La₆AuSe₅ (#12) / r²SCAN+rVV10 / colour parameter L*: 56 / color coordinate a*: 25 / CIELAB yellow-blue coordinate b*: 7 / C*: 26
Fe₄Rh₅Cu (#123) / r2SCAN / colour parameter L*: 82 / color coordinate a*: 0.00 / CIELAB yellow-blue coordinate b*: 0.00 / C*: 0.00